First-principles data

Task: estimate the DFT (r2SCAN) result for K3HgInS4 (space group No. 19).
Answer: energy of formation -1.06 eV/atom

Task: estimate the DFT (r2SCAN) result for LiScRh4Ga2(10-10) surface (space group No. 166).
Answer: surface energy 1.98 J/m2